{"compound": "Y5P4S", "space_group": "I4/m", "system": "(110) surface plane, t_film = 12.5 Å", "method": "HSE06", "density of states within about 0.2 eV of the Fermi level [states/eV per atom]": 0.163}
{"compound": "InGa3Te4", "space_group": "P63mc", "system": "Zn_Ga defect (site 1 of 3), on 1 of 18 sublattice sites", "method": "r2SCAN+D3(BJ)+SOC", "remark": "doubtful: it includes the strain energy of another functional's geometry", "substitution energy [eV]": 0.35}
{"compound": "Ti3Nb3GeSi2", "system": "(10-10)-oriented film, slab thickness of about 12 Å, indexed in the ordered cell, Si atoms nearest the surface replaced with Pb", "method": "v2-sregTM", "work function [eV]": 4.28}
{"compound": "YScZnIn", "space_group": "F-43m", "method": "GGA-PBEsol", "density of states within about 0.4 eV of the Fermi level [states/eV per atom]": 0.713}